{"compound": "Sc₃GeS₂(11-20)", "space_group": "P-3m1, #164", "system": "film thickness 7.4 Å", "method": "r2SCAN", "E_surf [J/m^2]": 1.30}
{"compound": "Ga₂In₄PdLa", "space_group": "P4/mmm, #123", "system": "magnesium on the indium site (Mg_In), 1 of 16 replaced", "method": "SG4", "density of states within about 0.4 eV of the Fermi energy [states/eV per atom]": 0.295}
{"compound": "Mn23C6", "space_group": "Fm-3m", "system": "O substituting for C, 1 in 6", "method": "GAM", "remark": "doubtful", "density of states within about 0.4 eV of the Fermi energy [states/eV per atom]": 0.894, "spin polarisation near the Fermi level [%]": 10.21, "net spin magnetization integrated over the cell [μB]": 18.78, "largest local spin magnetic moment μ_spin [μB]": 3.082}
{"compound": "Ni₆PdCo₃", "space_group": "P2₁/m, #11", "method": "r2SCAN", "v_L (polycrystal) [km s⁻¹]": 5.912, "S-wave velocity of the polycrystalline material [km s⁻¹]": 3.039, "Debye temperature derived from elastic moduli [K]": 454.8}
{"compound": "Rh₂TaHf₃", "space_group": "P4/mmm, #123", "method": "PET-MAD-S 1.6 (machine-learned potential)", "bulk modulus B_0 [GPa]": 145}
{"compound": "α-cristobalite silica", "space_group": "P4₁2₁2, #92", "system": "neutral silicon interstitial (Siᵢ), 24-site supercell", "method": "r2SCAN", "maximum displacement of a host atom from its unrelaxed position [angstrom]": 0.914}
{"compound": "CuRh₄(1 1 0)", "space_group": "I4/m, #87", "system": "film thickness 8.4 Å", "method": "PBEsol", "density of states within about 0.2 eV of the Fermi energy [states/eV per atom]": 1.573}
{"compound": "Ga₄BNP₄(0 1 0)", "space_group": "Cm, #8", "system": "film thickness 3.6 Å", "method": "r2SCAN", "E_surf [J/m^2]": 0.50}
{"compound": "Sn4TeS7", "system": "sheet", "method": "r2SCAN", "remark": "doubtful", "electron affinity χ [eV]": 5.42}
{"compound": "Zn₈AuMg₃", "space_group": "Cm, #8", "method": "r²SCAN-L", "density of states within about 0.4 eV of the Fermi energy [states/eV per atom]": 0.234}
{"compound": "AuCuRb₂Cl₆", "space_group": "I4/mmm, #139", "method": "PBEsol", "ΔH_f [eV per atom]": -1.13}
{"compound": "Nb₂Hf₂C₃", "space_group": "P-1, #2", "system": "neutral hafnium interstitial (Hfᵢ), 35-site supercell", "method": "HSE06", "density of states within about 0.4 eV of the Fermi energy [states/eV per atom]": 0.265}